Simulation summary

crystal & space group & case & theory & remark & average electron effective mass [m_0] \\
\hline
InGa3Se4 & Pm & - & DFT-LDA & - & 0.07 \\
beta-hafnium nitride iodide & - & 2D sheet, 2 layers & r2SCAN meta-GGA & - & 0.66 \\
In₄SSe₂Te & No. 8 & 2D sheet, 1 layer & PBE+D4 & - & 0.20 \\
ordered AlAs₀.₂₅P₀.₇₅ & No. 215 & - & GGA-PBE & - & 0.30 \\
AlScO3 & C2/m & - & GGA-PBEsol & - & 1.31 \\
SbPO₄ (antimony phosphate) & No. 11 & 2D sheet, 1 layer & PBE+D4 & - & 1.45 \\
CaHfO2F2 & R3m & - & GGA-PBEsol & doubtful & 1.64 \\
Ag8SO3 & F-43m & - & r2SCAN+D3(BJ)-ATM & - & 0.44 \\
HgMg₅SSe₅ & No. 8 & - & GLLB-SC & - & 0.23 \\
Na₂NbO₆Ta & No. 5 & - & GGA-PBEsol & doubtful & 2.29 \\
GaAl4P3As2 & Imm2 & - & GGA-PBE & doubtful & 0.35 \\
Ge₂O₈SiSn & No. 2 & - & TASK & - & 0.32 \\